Computed values

[DFT (r2SCAN)] CoNi2Zn (space group P4/mmm), (110) surface, 7.1 Å thick film: magnetic moment per atom = 0.73 Bohr magnetons per atom
[r2SCAN+rVV10] Sr2FeTaO6 (space group P2_1/c), (010) surface, 11.2 Å thick film (remark: not the ground state): magnetic moment per atom = 0.50 Bohr magnetons per atom